| compound | space group | system | theory | remark | result |
|---|---|---|---|---|---|
| rutile GeO2 | P4_2/mnm | Si-for-Ge substitution neighboring an Al-for-Ge substitution, charge 0, spin 1/2, about Cs symmetry, nucleus: O with 3 Ge at 1.89 to 1.90 Å, 2.7 Å from the atom with the most spin, mean of 2 alike | HSE | - | isotropic ¹⁷O HFCC -2.06 MHz; anisotropic part b of the ¹⁷O hyperfine interaction (A∥ = a_iso + 2b) -3.91 MHz; ¹⁷O quadrupolar coupling constant C_Q 7.75 MHz; quadrupolar asymmetry parameter η_Q 0.19; N↑ − N↓ in the atom's Voronoi cell 0.019 electrons; site-projected net spin of p character (PAW sphere) 0.017 electrons |
| Ni-site Re in amorphous Ni60Nb40 | - | mean value over the sites sampled | PBEsol on r2SCAN geometries | the same calculation in r2SCAN missed its lab check; a learned potential made the glass; only 2 sites gave a value; sites were chosen for an easy hop of the host's atom | vacancy-assisted diffusion activation energy measured from the Ni self-diffusion value (difference of migration barriers, less the binding to the vacancy) -0.14 eV |
| Ru_Si at the (211) twin boundary in C11b MoSi2 | - | solute coverage of one atom per 0.85 nm² | RPBE | not checked against measurements | Rice-Wang embrittlement energy per solute atom, signed negative for embrittlers and positive for cohesion enhancers, solute at its lowest-energy site on either fracture surface -0.13 eV |
| Re_2 cluster on the clean ZrN(100) surface | - | lowest-energy isomer identified, without surface reaction | r2SCAN+rVV10 | this method missed its lab check | E_b/n relative to isolated adatoms (positive = attractive) 0.77 eV; energy to remove one atom from the cluster as an isolated adatom 1.54 eV; E_f/atom, referenced to the bulk metal 2.98 eV; cluster binding energy per atom with respect to atoms in vacuum (> 0 if bound) 4.98 eV |
| amorphous Ga2O3 | - | Ga atom (bonded to 4 O; 3.27 Å from the defect) at an O vacancy holding one H (charge +1; as H on metal; the missing O was bonded to 3 Ga; nearest metals Ga at 1.8 Å, Ga at 2.1 Å, Ga at 2.4 Å, Ga at 3.2 Å and Ga at 3.5 Å) | r²SCAN | such values missed their lab check; a learned potential made the glass; the sign means little, as η is near 1 | ⁷¹Ga NMR quadrupolar coupling parameter C_Q -18.0 MHz; η_Q 0.95 |
| La-doped polar orthorhombic HfO2 (Pca2₁) with La on 12.5% of cation sites and charge-compensating vacancies on 3.12% of O sites | - | in-plane cell vectors of the polar phase's (001) plane scaled by -2% biaxial strain, own orientation of lowest energy, one special quasi-random Hf28La4O62 cell | HSE06 on r2SCAN+rVV10 geometries | not checked against measurements; the polar phase is strongly distorted | ΔE relative to the polar Pca2_1 film -27.4 meV per formula unit |
| adsorbate-free anatase TiO2(101) | - | reaction SiH(NMe2)3 → SiH(NMe2)2* + NMe2* (dissociative adsorption), simulation box cross-sectional area: 1.16 nm2 | r2SCAN+rVV10 | not checked against measurements | adsorption energy E_ads of the reactant (negative = exothermic) -1.47 eV; reaction energy ΔE_r with respect to the isolated reactants -1.53 eV; reaction energy from separated reactants to product at the most stable site found -2.00 eV |
| α-AlF3(11-20) | - | ligand transfer F* + BCl3 → Cl* + BFCl2, which hands Cl to a top Al atom (originally bonded to 5 F), 1.39 nm² cell | HSE06-D3(BJ)//r2SCAN+rVV10 | r2SCAN+rVV10 missed its lab check on barriers; a lower path may exist | energy barrier from the adsorbed state 0.34 eV; relative energy of the transition state, with the separated reactants as zero -0.86 eV; reverse barrier from the adsorbed products 0.07 eV; overall barrier including desorption (largest rise from any state to a later one) 0.85 eV |
| elementary step CH3OH* → CH3* + OH* on the Ir(111) surface precovered by acetylacetonate (1.9 per nm²) | - | 1.61 nm² cell, acac: acetylacetonate | rev-vdW-DF2 | this method missed its lab check on clean surfaces' barriers; the barrier may be too high, as the path starts above the reactants' lowest state; only an estimate, as no saddle converged; the clean surface's cell may differ in width | transition-state destabilisation relative to the clean surface, both energies referenced to the gas (positive = less stable) -0.20 eV |
| amorphous SiOₓ with x = 1.5 (modelled as Si44O66) | - | one He atom, at one cell's bottleneck, in a ring of 10 Si and 9 O atoms, centred 2.55 Å from the nearest atom of the undisturbed glass, closest contact He to O 2.58 Å | r2SCAN on r2SCAN+rVV10 geometries | not checked against measurements; the glass is a bond-switching model | energy barrier for permeation from the gas phase to the highest saddle point on the most favourable path through the glass 0.07 eV; percolation barrier for diffusion through the glass, measured from the deepest site 0.07 eV |
| ordered Hf0.5Zr0.5O2 | Pc | Sr-for-Hf substitution neighboring a La-for-Zr substitution, polar orthorhombic phase, Hf and Zr in alternate (001) planes, charge -1, atom: Zr with 8 O at 1.99 to 2.56 Å, 3.8 Å from the defect | r²SCAN | - | ground-state q_Bader(Zr) 2.64 e; Δq_Bader(Zr) relative to the pristine bulk -0.03 e |
| hafnon (HfSiO4) | - | interstitial H atom neighboring Si on the Hf site, charge -1, atom: Si with 1 H at 1.40 Å and 3 O at 1.67 to 1.72 Å, part of the defect | r²SCAN | - | ground-state q_Bader(Si) 2.98 e; Δq_Bader(Si) relative to the pristine bulk -0.21 e |